Computed values

formula  space group  case  method  percentage ratio of third-order to harmonic forces under classical thermal sampling  percentage contribution of four-phonon processes to the scattering of heat-carrying phonons  percentage contribution of tunneling to thermal conductivity
PtFeSbO6  P-31c, No. 163  300 K  r2SCAN+U  12  4  3
AgInTe2 (silver indium ditelluride)  I-42d, No. 122  300 K  r2SCAN+rVV10  24  35  6
Sc2Te3 (scandium sesquitelluride)  C2/m, No. 12  600 K  r2SCAN+rVV10  27  10  10
Y2O2Te (yttrium oxytelluride)  Fddd, No. 70  300 K  r²SCAN  15  6  5